Computed values

scalar-relativistic ωB97M-V run on Ag + I system (two neutral atoms in free space), lowest electronic state found, classical scattering by the repulsive part of the potential, by centre-of-mass energy (remark: not checked against measurements) finished: σ_MT(E = 100 eV) = 5.40 Å², σ_MT(E = 300 eV) = 3.57 Å², σ_MT(E = 1000 eV) = 2.04 Å², σ_MT(E = 3000 eV) = 1.10 Å²